Computed values

- tetragonal Ga$_4$NbTi$_5$ (P4/mmm, #123): r²SCAN (remark: elastically unstable) density 6.32 g/cm³
- tetragonal In$_6$Au$_2$Sr (P4/mmm, #123): r²SCAN (remark: elastically unstable) density 8.52 g/cm³
- Ni2In-type MnCoSi (P63/mmc): r²SCAN density 6.77 g/cm³
- CsCu2I3 (Cmcm): r2SCAN+rVV10 density 5.23 g/cm³ [measured: density = 5.01 g/cm³ (single crystal)]
- La2IrPt3Ge4 (P-4m2): r²SCAN density 11.6 g/cm³
- monoclinic AuMgBa$_4$ (P2$_1$/m, #11): r²SCAN density 4.62 g/cm³
- tetragonal AuAgSr$_4$ (P4/mmm, #123): r²SCAN (remark: elastically unstable) density 4.73 g/cm³
- cubic BiPt$_4$Sr (F$\bar{4}$3m, #216): r²SCAN density 15.3 g/cm³
- cubic ZrFeSr$_2$O$_6$ (Fm$\bar{3}$m, #225): r2SCAN+U density 5.45 g/cm³
- CaNi2O4 (I41/amd): r2SCAN+U (remark: elastically unstable) density 4.65 g/cm³
- tetragonal Al$_3$InPt$_4$Ca$_2$ (P$\bar{4}$m2, #115): r²SCAN (remark: elastically unstable) density 8.96 g/cm³
- monoclinic NbMnO$_4$ (P2/c, #13): r2SCAN+U (remark: elastically unstable) density 5.35 g/cm³ [measured: NbMnO4 (rutile, P42/mnm): density = 5.02 g/cm³ (293 K, pycnometry)]
- tetragonal Sn$_2$Ag$_2$La (I4/mmm, #139): r²SCAN density 7.97 g/cm³
- hexagonal Pt$_3$Y$_5$ (P6$_3$/mcm, #193): r²SCAN density 8.94 g/cm³
- In5Te3 (Cmcm): r2SCAN+rVV10 density 6.71 g/cm³
- tetragonal Al$_4$Au$_3$Y$_2$Ge (P$\bar{4}$m2, #115): r²SCAN density 8.13 g/cm³